DFT results

r²SCAN + SOC predicts that conduction electrons in Ge2As2Te5 (P-3m1, No. 164) (remark: The undoped crystal's own electrons and holes change the coefficient by 10 μV/K or more up to 10¹⁸ per cm³ at 300 K, up to 10¹⁹ at 600 K and up to 10²⁰ at 900 K, and the second set's often at heavier doping and lower temperature too. Those values, of which some even have their sign reversed, hang on the gap, and on giving electrons and holes the same relaxation time. r2SCAN usually makes a gap too narrow. HSE06 gives these bands a gap of 0.37 eV) has a maximum S²σ/τ at 300 K of 40 ×10¹⁰ W/(m K² s), a maximum S²σ/τ at 600 K of 110 ×10¹⁰ W/(m K² s) and a maximum S²σ/τ at 900 K of 180 ×10¹⁰ W/(m K² s).
r²SCAN + SOC predicts that electrons in epsilon-InSe (P-6m2) has a maximum S²σ/τ at 900 K of 12 ×10¹⁰ W/(m K² s).
r²SCAN + SOC gives p-type carriers in Hg5Te4S (R3m, No. 160) (remark: The undoped crystal's own electrons and holes change the coefficient by 10 μV/K or more up to 10¹⁹ per cm³ at 300 K, up to 10²⁰ at 600 K and up to 10²⁰ at 900 K, and the second set's often at heavier doping and lower temperature too. Those values, of which some even have their sign reversed, hang on the gap, and on giving electrons and holes the same relaxation time. r2SCAN usually makes a gap too narrow) a maximum S²σ/τ at 300 K of 3.1 ×10¹⁰ W/(m K² s), a maximum S²σ/τ at 600 K of 9.2 ×10¹⁰ W/(m K² s) and a maximum S²σ/τ at 900 K of 16 ×10¹⁰ W/(m K² s).
r²SCAN + SOC predicts that conduction electrons in IrS2 (Pnma, No. 62) (remark: The undoped crystal's own electrons and holes change the coefficient by 10 μV/K or more up to 10¹⁹ per cm³ at 600 K and up to 10²⁰ at 900 K, and the second set's often at heavier doping and lower temperature too. Those values, of which some even have their sign reversed, hang on the gap, and on giving electrons and holes the same relaxation time. r2SCAN usually makes a gap too narrow. HSE06 gives these bands a gap of 1.11 eV) has a maximum PF/τ at 300 K with a Seebeck coefficient of at least 100 μV/K in magnitude of 9.2 ×10¹⁰ W/(m K² s).
HSE06 + SOC gives electrons in tetragonal PdO (P42/mmc) a maximum S²σ/τ at 300 K of 5.7 ×10¹⁰ W/(m K² s), a maximum S²σ/τ at 600 K of 15 ×10¹⁰ W/(m K² s) and a maximum S²σ/τ at 900 K of 29 ×10¹⁰ W/(m K² s).
HSE06 + SOC predicts that p-type carriers in CaMg5Bi4 (P-3m1, No. 164) has a maximum S²σ/τ at 600 K of 7.1 ×10¹⁰ W/(m K² s) and a maximum S²σ/τ at 900 K of 13 ×10¹⁰ W/(m K² s).
HSE06 + SOC gives p-type carriers in orthorhombic V2O5 (Pmmn, No. 59) a maximum S²σ/τ at 900 K of 55 ×10¹⁰ W/(m K² s).
HSE06 + SOC predicts that conduction electrons in BaCeO3 (Imma, No. 74) (remark: The electrons are so heavy that they may hop rather than move in bands, which the calculation assumes) has a maximum S²σ/τ at 300 K of 16 ×10¹⁰ W/(m K² s), a maximum S²σ/τ at 600 K of 16 ×10¹⁰ W/(m K² s) and a maximum S²σ/τ at 900 K of 14 ×10¹⁰ W/(m K² s).
r²SCAN + SOC predicts that holes in WMo2Te4Se2 (P3m1) (remark: The undoped crystal's own electrons and holes change the coefficient by 10 μV/K or more up to 10¹⁹ per cm³ at 600 K and up to 10²⁰ at 900 K, and the second set's often at heavier doping and lower temperature too. Those values, of which some even have their sign reversed, hang on the gap, and on giving electrons and holes the same relaxation time. r2SCAN usually makes a gap too narrow. HSE06 gives these bands a gap of 0.71 eV) has a maximum S²σ/τ at 300 K of 4.7 ×10¹⁰ W/(m K² s), a maximum S²σ/τ at 600 K of 13 ×10¹⁰ W/(m K² s) and a maximum S²σ/τ at 900 K of 24 ×10¹⁰ W/(m K² s).
HSE06 + SOC predicts that p-type carriers in O1-NiO2 has a maximum S²σ/τ at 300 K of 31 ×10¹⁰ W/(m K² s), a maximum S²σ/τ at 600 K of 57 ×10¹⁰ W/(m K² s) and a maximum S²σ/τ at 900 K of 75 ×10¹⁰ W/(m K² s).
r²SCAN + SOC gives p-type carriers in Sr2InAlS5 (Cmc21, No. 36) a maximum S²σ/τ at 900 K of 28 ×10¹⁰ W/(m K² s).
r²SCAN + SOC predicts that p-type carriers in PdGeSeS2 (C2/m, No. 12) (remark: The undoped crystal's own electrons and holes change the coefficient by 10 μV/K or more up to 10¹⁸ per cm³ at 900 K, and the second set's often at heavier doping and lower temperature too. Those values hang on the gap, and on giving electrons and holes the same relaxation time. r2SCAN usually makes a gap too narrow) has a maximum S²σ/τ at 300 K of 6.6 ×10¹⁰ W/(m K² s), a maximum S²σ/τ at 600 K of 18 ×10¹⁰ W/(m K² s) and a maximum S²σ/τ at 900 K of 29 ×10¹⁰ W/(m K² s).
r²SCAN + SOC gives p-type carriers in red ZnP2 a maximum S²σ/τ at 600 K of 37 ×10¹⁰ W/(m K² s) and a maximum S²σ/τ at 900 K of 47 ×10¹⁰ W/(m K² s).
r²SCAN + SOC gives p-type carriers in LuAl3C3 (P63/mmc, No. 194) (remark: The undoped crystal's own electrons and holes change the coefficient by 10 μV/K or more up to 10¹⁹ per cm³ at 600 K and up to 10²⁰ at 900 K, and the second set's often at heavier doping and lower temperature too. Those values, of which some even have their sign reversed, hang on the gap, and on giving electrons and holes the same relaxation time. r2SCAN usually makes a gap too narrow. HSE06 gives these bands a gap of 0.70 eV) a maximum S²σ/τ at 300 K of 5.4 ×10¹⁰ W/(m K² s), a maximum S²σ/τ at 600 K of 17 ×10¹⁰ W/(m K² s) and a maximum S²σ/τ at 900 K of 31 ×10¹⁰ W/(m K² s).
HSE06 + SOC predicts that conduction electrons in SrYO(BO3) (Pnma, No. 62) has a maximum PF/τ at 600 K with a Seebeck coefficient of at least 100 μV/K in magnitude of 8.9 ×10¹⁰ W/(m K² s) and a maximum PF/τ at 900 K with a Seebeck coefficient of at least 100 μV/K in magnitude of 18 ×10¹⁰ W/(m K² s).
HSE06 + SOC gives p-type carriers in Ba2HfSe4 (I4/mmm, No. 139) a maximum PF/τ at 300 K with a Seebeck coefficient of at least 100 μV/K in magnitude of 18 ×10¹⁰ W/(m K² s).
HSE06 + SOC gives p-type carriers in VOF3 (P21/c, No. 14) (remark: The holes are so heavy that they may hop rather than move in bands, which the calculation assumes) a maximum S²σ/τ at 600 K of 6.9 ×10¹⁰ W/(m K² s) and a maximum S²σ/τ at 900 K of 6.4 ×10¹⁰ W/(m K² s).
HSE06 + SOC gives electrons in Au3SnP7 (P21/m) a maximum S²σ/τ at 600 K of 19 ×10¹⁰ W/(m K² s) and a maximum S²σ/τ at 900 K of 34 ×10¹⁰ W/(m K² s).
r²SCAN + SOC predicts that p-type carriers in CaSb2Te4 (R-3m, No. 166) (remark: The undoped crystal's own electrons and holes change the coefficient by 10 μV/K or more up to 10¹⁸ per cm³ at 600 K and up to 10¹⁹ at 900 K, and the second set's often at heavier doping and lower temperature too. Those values, of which some even have their sign reversed, hang on the gap, and on giving electrons and holes the same relaxation time. r2SCAN usually makes a gap too narrow. HSE06 gives these bands a gap of 0.53 eV) has a maximum S²σ/τ at 600 K of 8.4 ×10¹⁰ W/(m K² s) and a maximum S²σ/τ at 900 K of 17 ×10¹⁰ W/(m K² s).
r²SCAN + SOC gives holes in Bi2Ge3Te6 (R3m) (remark: The undoped crystal's own electrons and holes change the coefficient by 10 μV/K or more up to 10²⁰ per cm³ at 300 K, up to 10²⁰ at 600 K and up to 10²⁰ at 900 K, and the second set's often at heavier doping and lower temperature too. Those values, of which some even have their sign reversed, hang on the overlap, and on giving electrons and holes the same relaxation time. r2SCAN can close a real gap. HSE06 gives these bands no gap) a maximum S²σ/τ at 300 K of 4.5 ×10¹⁰ W/(m K² s), a maximum S²σ/τ at 600 K of 3.9 ×10¹⁰ W/(m K² s) and a maximum S²σ/τ at 900 K of 6.8 ×10¹⁰ W/(m K² s).
HSE06 + SOC gives p-type carriers in AlTe (P63/mmc, No. 194) a maximum S²σ/τ at 900 K of 20 ×10¹⁰ W/(m K² s).
HSE06 + SOC predicts that holes in Mg4B6O12S (I-43m) has a maximum S²σ/τ at 300 K of 14 ×10¹⁰ W/(m K² s), a maximum S²σ/τ at 600 K of 17 ×10¹⁰ W/(m K² s) and a maximum S²σ/τ at 900 K of 15 ×10¹⁰ W/(m K² s).
HSE06 + SOC predicts that electrons in CaIn2As2 (R-3m) has a maximum S²σ/τ at 900 K of 49 ×10¹⁰ W/(m K² s).
r²SCAN + SOC gives conduction electrons in CaBi2Se4 (R-3m, No. 166) (remark: The undoped crystal's own electrons and holes change the coefficient by 10 μV/K or more up to 10¹⁸ per cm³ at 600 K and up to 10¹⁹ at 900 K, and the second set's often at heavier doping and lower temperature too. Those values hang on the gap, and on giving electrons and holes the same relaxation time. r2SCAN usually makes a gap too narrow. HSE06 gives these bands a gap of 0.58 eV) a maximum PF/τ at 300 K with a Seebeck coefficient of at least 100 μV/K in magnitude of 2.0 ×10¹⁰ W/(m K² s) and a maximum PF/τ at 900 K with a Seebeck coefficient of at least 100 μV/K in magnitude of 10 ×10¹⁰ W/(m K² s).
HSE06 + SOC predicts that p-type carriers in Li4GeO4 (Cmcm, No. 63) has a maximum S²σ/τ at 300 K of 18 ×10¹⁰ W/(m K² s), a maximum S²σ/τ at 600 K of 35 ×10¹⁰ W/(m K² s) and a maximum S²σ/τ at 900 K of 39 ×10¹⁰ W/(m K² s).
HSE06 + SOC gives holes in CuRhSnS4 (Imma) a maximum S²σ/τ at 300 K of 16 ×10¹⁰ W/(m K² s), a maximum S²σ/τ at 600 K of 41 ×10¹⁰ W/(m K² s) and a maximum S²σ/τ at 900 K of 58 ×10¹⁰ W/(m K² s).
r²SCAN + SOC gives p-type carriers in SrGa12O19 magnetoplumbite a maximum S²σ/τ at 300 K of 9.5 ×10¹⁰ W/(m K² s), a maximum S²σ/τ at 600 K of 15 ×10¹⁰ W/(m K² s) and a maximum S²σ/τ at 900 K of 17 ×10¹⁰ W/(m K² s).
HSE06 + SOC gives conduction electrons in α-LaB3O6 a maximum S²σ/τ at 300 K of 14 ×10¹⁰ W/(m K² s), a maximum S²σ/τ at 600 K of 22 ×10¹⁰ W/(m K² s) and a maximum S²σ/τ at 900 K of 23 ×10¹⁰ W/(m K² s).
r²SCAN + SOC predicts that p-type carriers in Hg5SeS4 (P3m1, No. 156) (remark: The undoped crystal's own electrons and holes change the coefficient by 10 μV/K or more up to 10¹⁹ per cm³ at 300 K, up to 10²⁰ at 600 K and up to 10²⁰ at 900 K, and the second set's often at heavier doping and lower temperature too. Those values, of which some even have their sign reversed, hang on the gap, and on giving electrons and holes the same relaxation time. r2SCAN can close a real gap) has a maximum PF/τ at 300 K with a Seebeck coefficient of at least 100 μV/K in magnitude of 2.2 ×10¹⁰ W/(m K² s) and a maximum PF/τ at 600 K with a Seebeck coefficient of at least 100 μV/K in magnitude of 8.0 ×10¹⁰ W/(m K² s).
r²SCAN + SOC predicts that p-type carriers in MgAlO(PO4) (P21/c, No. 14) (remark: The holes are so heavy that they may hop rather than move in bands, which the calculation assumes) has a maximum S²σ/τ at 600 K of 16 ×10¹⁰ W/(m K² s).
HSE06 + SOC gives holes in W3MoSe4S4 (P3m1) a maximum S²σ/τ at 300 K of 2.6 ×10¹⁰ W/(m K² s), a maximum S²σ/τ at 600 K of 8.2 ×10¹⁰ W/(m K² s) and a maximum S²σ/τ at 900 K of 18 ×10¹⁰ W/(m K² s).
r²SCAN + SOC gives conduction electrons in C6H8O4Zn (P-1, No. 2) (remark: The electrons are so heavy that they may hop rather than move in bands, which the calculation assumes) a maximum S²σ/τ at 600 K of 12 ×10¹⁰ W/(m K² s) and a maximum S²σ/τ at 900 K of 13 ×10¹⁰ W/(m K² s).